Calculated properties

At the DFT (PBEsol) level, γ-phosphorus(V) nitride (+1.2% isotropic strain within the (001) plane) shows a total energy per atom referenced to zero strain of 4.328 meV/atom and a mean in-plane stress σ∥ (positive = tensile) of 6.410 GPa.